Simulation summary

actinium nickel rhodium bromide (Ac<sub>4</sub>NiRhBr<sub>2</sub>) (P2/m) by r2SCAN+rVV10 → n(Ac 6d) per atom summed over filled states 2.0, centre of gravity of the occupied Ac 6d states with respect to the Fermi energy -2.35 eV, n(Ac 5f) per atom summed over filled states 0.3, centre of gravity of the occupied Ac 5f states with respect to the Fermi energy -2.60 eV, n(Ni 3d) per atom summed over filled states 8.8, centre of gravity of the occupied Ni 3d states with respect to the Fermi energy -2.23 eV
PbTeO4 (C2/c) by DFT-r2SCAN → n(Te 5p) per atom summed over filled states 1.3, occupied Te 5p band centre relative to the VBM -5.81 eV, n(O 2p) per atom summed over filled states 5.0, occupied O 2p band centre relative to the VBM -2.61 eV